First-principles data

Calculations on the removal of one surface atom as NbF2(g) on NbN(100), starting from the clean surface, with 5.2 N per nm² each exchanged for 3 F (A = 0.78 nm² per surface cell) with RPBE//r²SCAN+rVV10 (remark: not checked against measurements; a rebuilt layer, which a real surface needn't reach; an upper bound; the slab may be too thin) yield a removal energy of the most easily removed site found, with surface species providing any ligands of 3.84 eV.